Calculated properties

| Formula | Space group | System | Method | Result |
|---|---|---|---|---|
| PAsO4 | Pnma | germanium-on-phosphorus substitution, on 1 of 8 sublattice sites | HSE06@PBE | calculated widest DOS gap near the Fermi level EF 4.535 eV; calculated occupied-unoccupied gap 1.731 eV; net spin magnetisation per cell 1 μ_B; maximum local spin moment 0.412 μ_B |
| Na2CaOF2 | P4/mmm | Ag substituting for Na, 1 in 8 | HSE06@PBE | calculated widest DOS gap near the Fermi level EF 3.807 eV; calculated occupied-unoccupied gap 3.807 eV |